DFT results

## copper iodate (space group P2_1, monoclinic)
r²SCAN results
vibrational free energy at 50 K: 62 meV atom⁻¹
vibrational free energy at 100 K: 59 meV atom⁻¹
vibrational free energy at 200 K: 47 meV atom⁻¹
vibrational free energy at 298 K: 26 meV atom⁻¹
vibrational free energy at 600 K: -74 meV atom⁻¹
vibrational free energy at 1000 K: -262 meV atom⁻¹